{"formula": "solid Fe(C13H9)(C5H5) (C13H9 has SMILES c1ccc2c(c1)cc1cccc[c-]12)", "case": "molecular crystal, space group Cmc21, 2 formula units per primitive cell", "xc": "r2SCAN-D4//rev-vdW-DF2", "remark": "the same calculation in rev-vdW-DF2 missed its lab check on differences between like compounds", "sublimation energy excluding zero-point and thermal contributions [kJ mol⁻¹]": 103.4, "ΔH_sub(298 K) [kJ mol⁻¹]": 97.6, "dispersion component (D4) of the static energy of sublimation [kJ mol⁻¹]": 67.8}
{"formula": "solid Os(cod)(C7H5F3) (C7H5F3 has SMILES FC(F)(F)c1ccccc1)", "case": "molecular crystal, space group P212121, 4 formula units per primitive cell, hypothetical packing copied from the Ru analogue", "xc": "r2SCAN-D4//rev-vdW-DF2", "remark": "the same calculation in rev-vdW-DF2 missed its lab check on differences between like compounds", "sublimation energy excluding zero-point and thermal contributions [kJ mol⁻¹]": 101.4, "Δ_subH at 298 K (approximated by static Δ_subE − 2RT) [kJ mol⁻¹]": 96.4, "dispersion component (D4) of the static energy of sublimation [kJ mol⁻¹]": 65.6}
{"formula": "the sublimation Mn2(C9H20N3)2(hmds)2(s) → Mn2(C9H20N3)2(hmds)2(g) (C9H20N3 has SMILES CCN(CC)C(=[N-])N(CC)CC)", "case": "molecular crystal, space group P-1, 2 formula units per primitive cell", "xc": "r2SCAN+rVV10//rev-vdW-DF2", "remark": "the same calculation in rev-vdW-DF2 missed its lab check on differences between like compounds; the crystal's bond lengths may be wrong, to judge by measurements", "sublimation energy excluding zero-point and thermal contributions [kJ mol⁻¹]": 193.6, "Δ_subH at 298 K (approximated by static Δ_subE − 2RT) [kJ mol⁻¹]": 188.7}
{"formula": "volatilization of 2 formula units of crystalline BiBr3 as one Bi2Br6 molecule", "case": "layered C2/m phase, primitive cell with Z = 2", "xc": "r2SCAN+rVV10//rev-vdW-DF2", "remark": "the same calculation in rev-vdW-DF2 missed its lab check on differences between like compounds", "sublimation energy excluding zero-point and thermal contributions [kJ mol⁻¹]": 215.3, "ΔH_sub(298 K) [kJ mol⁻¹]": 210.6}
{"formula": "solid Fe(C11H16N)2 (C11H16N has SMILES c1cc[c-](CN2CCCCC2)c1)", "case": "molecular solid, P21/c, 2 f.u. per primitive cell", "xc": "PBE0-D4//rev-vdW-DF2", "remark": "the same calculation in rev-vdW-DF2 missed its lab check on differences between like compounds", "sublimation energy excluding zero-point and thermal contributions [kJ mol⁻¹]": 130.3, "ΔH_sub(298 K) [kJ mol⁻¹]": 126.1, "dispersion component (D4) of the static energy of sublimation [kJ mol⁻¹]": 136.5}
{"formula": "sublimation 1/2 Al2(CH2SiMe3)4(dmae)2(s) → AlC12H32NOSi2(g) (CH2SiMe3 has SMILES C[Si](C)(C)[CH2-])", "case": "molecular solid, space group: C2/c, formula units per primitive cell: 2, packing: hypothetical, from the In analog", "xc": "rev-vdW-DF2", "remark": "this method missed its lab check on differences between like compounds; this functional's sublimation energies depend on the pseudopotentials", "sublimation energy excluding zero-point and thermal contributions [kJ mol⁻¹]": 148.9, "Δ_subH at 298 K (approximated by static Δ_subE − 2RT) [kJ mol⁻¹]": 143.9}
{"formula": "sublimation 1/2 Ga2(C4H11OSi)2(CH2SiMe3)4(s) → GaC12H33OSi3(g) (C4H11OSi has SMILES C[Si](C)(C)C[O-], CH2SiMe3 has SMILES C[Si](C)(C)[CH2-])", "case": "molecular solid, P-1, 2 f.u. per primitive cell", "xc": "r2SCAN-D4//rev-vdW-DF2", "remark": "the same calculation in rev-vdW-DF2 missed its lab check on differences between like compounds", "sublimation energy excluding zero-point and thermal contributions [kJ mol⁻¹]": 169.3, "ΔH_sub(298 K) [kJ mol⁻¹]": 164.2}
{"formula": "solid Ti(C12H14NO)2(NMe2)2 (C12H14NO has SMILES CC([O-])=CC(C)=Nc1ccc(C)cc1)", "case": "molecular crystal, space group P21/c, 4 formula units per primitive cell, hypothetical packing copied from the Hf analogue", "xc": "r2SCAN-D4//rev-vdW-DF2", "remark": "the same calculation in rev-vdW-DF2 missed its lab check on differences between like compounds", "sublimation energy excluding zero-point and thermal contributions [kJ mol⁻¹]": 143.5, "Δ_subH at 298 K (approximated by static Δ_subE − 2RT) [kJ mol⁻¹]": 138.5, "dispersion component (D4) of the static energy of sublimation [kJ mol⁻¹]": 105.4}